Calculations on HfGaSn (Cmcm, orthorhombic) (no spin) with r²SCAN yield a ΔH_f of -0.27 eV/atom.